Simulation summary

* monoclinic Zr2SSe2Te (Cm), sheet, 2 layers: rVV10 cleavage energy Ecl 0.40 J m-2
* 6H-barium ruthenate (P63/mmc), K_{Ba} (site 1 of 2), 1 in 6: PBEsol substitutional energy 2.82 eV
* Mn2Ag2AlS6, (010) film, about 10 Å thick (on the ordered crystal's own axes), with O for the outermost S: HSE06 maximum site-projected spin moment 3.235 μ_B
* BeAg2SiTe4 (I-4), Zn substituting for Ag (site 1 of 2), 1 in 16: r2SCAN+D3(BJ)-ATM+SOC (remark: doubtful: it includes the strain energy of another functional's geometry) substitutional energy 0.56 eV